compound  space group  theory  remark  highest Γ-point phonon frequency [cm-1]
Ba1 Rb2 Se4 Sn2  C2/m, No. 12  PET-OMat-S (machine-learned potential)  without LO-TO splitting  190
Cu1 Ge1 O5 Sn1  C2/c, No. 15  SevenNet-l3i5 (machine-learned potential)  without LO-TO splitting  769
Rh3Au  Pm-3m  r2SCAN  without LO-TO splitting  207
Ag2 Sb1 Sn1 Te4  P2/m, No. 10  PET-OMat-S (machine-learned potential)  without LO-TO splitting  133